We ran DFT (PBEsol) on antipolar orthorhombic (Pbca) ZrO2 with Si on 6.25% of the cation sites (clamped to the polar phase's (111) plane at +2% biaxial strain, in its own lowest orientation, one quasi-random Zr30Si2O64 cell) (remark: not checked against measurements) and found that its energy relative to the monoclinic film is 48.9 meV per formula unit.
We ran ωB97M-V//ωB97X-D3(BJ) on the gas-phase H-loss channel [CH2FCl]⁺ → [CHFCl]⁺ + H (remark: not checked against measurements) and found that its dissociation energy at 0 K is 1.03 eV.
When an O atom (bonded to 2 Ga and 2 Zn; 2.81 Å from the defect) at an O vacancy holding one H (charge -1; as H on metal; the missing O was bonded to 2 Ga and 1 Zn; nearest metals Ga at 1.9 Å, Zn at 2.1 Å, Ga at 2.7 Å, Ga at 3.1 Å and Zn at 3.4 Å) in InGaZnO4 (amorphous) is calculated with r2SCAN meta-GGA (remark: such values missed their lab check; a learned potential made the glass; it may ionize in a larger cell; metals trap two of the electrons, and in HSE06 such forms are almost never as stable as charge +1), the quadrupole coupling C_Q of ¹⁷O is 3.00 MHz and the field-gradient asymmetry η is 0.48.
When the process PdCl(g) + e⁻ → Pd⁺(g) + Cl(g) + 2e⁻ is calculated with PBE0-D3(BJ)//ωB97X-D3(BJ) (remark: not checked against measurements; includes a large, rough spin-orbit shift), the thermochemical threshold energy at 0 K is 11.26 eV.
We ran rev-vdW-DF2//r2SCAN+rVV10 on the reaction Ti(NMe2)4 → C8H23N4Ti* + H* (by C-H scission; Ti(NMe2)4 = tetrakis(dimethylamido)titanium) at a full inhibitor layer of bis(dimethylamino)dimethylsilane (bound by SiMe2(NMe2)2 → SiC6H17N2* + ½ H2; 1.9 per nm²), less one molecule per cell, on clean (0001) surface of ruthenium (1.57 nm² surface unit cell) (remark: not checked against measurements) and found that its transition-state energy (relative to the separated reactants) is -0.39 eV, its activation barrier (from the adsorbed state) is 0.61 eV, its shift of the transition-state energy by the inhibitor (inhibited less uninhibited surface, each at its best site) is 2.25 eV and its reaction energy (from the separated reactants to the adsorbed products) is -1.24 eV.
When a C atom (bonded to H and 2 C, and to 3 W of the surface) of intact adsorbed Ru(EtCp)2 on pristine tungsten (110) substrate (0.88 nm⁻² coverage) is calculated with r2SCAN on r2SCAN+rVV10 geometries (remark: partly dissociated, with a bond stretched by over 18%), the Bader charge of C (ground state) is -0.47 e, the Bader charge of C (with the core hole, counting its charge) is -1.19 e and the adsorbate's gain of Bader electrons with the core hole (which overstates the charge transfer) is 0.79.
When CCHCHCHCHC adsorbed on Mo(110) is calculated with rev-vdW-DF2, the net Bader charge on the adsorbate is -2.21 e, the work function change on adsorption (one adsorbate per 1.12 nm²) is -0.40 eV and the highest harmonic wavenumber of the adsorbate is 3060 cm-1.
We ran r2SCAN+rVV10 on the reaction 1/2 Cl2(g) → Cl(surface) on rearranged form of bare C54-TiSi2(001), after adsorbing 11.5 Cl per nm² (surface unit cell of 1.57 nm²) (remark: not checked against measurements; a rebuilt layer, which a real surface needn't reach) and found that its mean reaction energy (from zero up to this coverage) is -2.24 eV and its mean reaction energy (from 7.7 per nm² up to this coverage) is -1.81 eV.
We ran HSE06-D3(BJ)//r2SCAN+rVV10 on the reaction O-H* + TiBr4 → O-TiBr3* + HBr at a full inhibitor layer of (dimethylamino)trimethylsilane (bound by SiMe3(NMe2) + H* → SiC3H9* + C2H7N; 0.7 per nm²) on methylated amorphous SiO2 (a model of SiOCH), with 2.8 Si-CH3 and 1.4 OH per nm² (1.45 nm² cell) (remark: not checked against measurements; one patch of a glass that a learned potential made; the slab may have a lower form) and found that its transition-state energy (relative to the separated reactants) is 0.36 eV, its activation barrier (from the adsorbed state) is 1.11 eV, its shift of the transition-state energy by the inhibitor (inhibited less uninhibited surface, each at its best site) is 0.56 eV, its reaction energy (from the separated reactants to the adsorbed products) is -0.21 eV and its reaction energy (from the separated reactants to the separated products) is 0.27 eV.
When an interstitial Ir atom in monoclinic hafnium oxide (q = -1) is calculated with r2SCAN meta-GGA, the Bader charge of O (one atom 2.0 Å from the defect's centre) is -1.17 e, the Bader charge of O (one atom 2.1 Å from the defect's centre) is -1.30 e, the Bader charge of O (one atom 2.3 Å from the defect's centre) is -1.25 e, the Bader charge of O (one atom 2.5 Å from the defect's centre) is -1.33 e, the Bader charge of Hf (mean over 2 atoms 2.6 Å from the defect's centre) is 2.52 e and the Bader charge of Hf (mean over 2 atoms 2.7 Å from the defect's centre) is 2.54 e.
When the reaction Si2H6(g) → SiH3* + SiH3* (dissociative adsorption; the two halves go to facing atoms of two dimer rows) at whichever two nearby dimer atoms give the lowest path (bare Si and bare Si) on clean Si(001)-2×1, strained by +3.0% in its plane (2.51 nm² cell) is calculated with transition-state theory on rev-vdW-DF2//r2SCAN+rVV10 (remark: r2SCAN+rVV10 missed its lab check on barriers; a bare dimer is flat rather than buckled in some state; a barrierless path may exist; a spin crossing wasn't calculated; on this stretched face a flat dimer may be lower), the log10 of the rate of crossing the barrier in s⁻¹ (from the gas at 1 Torr, per free site, 400 °C) is 1.9, the log10 of the rate of crossing the barrier in s⁻¹ (from the gas at 1 Torr, per free site, 600 °C) is 2.1, the log10 of the rate of crossing the barrier in s⁻¹ (from the gas at 1 Torr, per free site, 800 °C) is 2.2, the log10 of the rate of crossing the barrier in s⁻¹ (from the gas at 1 Torr, per free site, 1000 °C) is 2.4, the log10 of the rate constant of crossing the barrier in s⁻¹ (from the adsorbed state, 400 °C) is 8.4 and the log10 of the rate constant of crossing the barrier in s⁻¹ (from the adsorbed state, 600 °C) is 9.4.
We ran transition-state theory on rev-vdW-DF2//r2SCAN+rVV10 on the reaction acetone → C3H5O* + H* (by C-H scission, with the H going to the surface's N) on clean (100) surface of TiN (cell footprint 1.16 nm², gas pressure set to 10 Pa) (remark: this method missed its lab check on sticking probabilities; its electronic state is in doubt; with estimated vibrations) and found that its log10 of the rate constant of the reaction from the adsorbed state in s⁻¹ (250 °C) is 6.2.